Calculated properties

hydroxylated monoclinic HfO2(-111) surface (2.3 terminal OH/nm², 2.3 bridging OH/nm²), Cl atom (bonded to Sn, and to Hf of the surface; Cl-Sn 2.57 Å, Cl-surface Hf 2.64 Å) of intact adsorbed SnCl4, coverage 0.76 × 10¹⁴ cm⁻²; r²SCAN ΔSCF on r²SCAN+rVV10 geometries (remark: its lab check passed, but had no case like this; a bond of the surface opens); binding energy E_b of the chlorine 2p3/2 level with respect to the vacuum level of the surface without adsorbates (calibrated to one measured line): 204.03 eV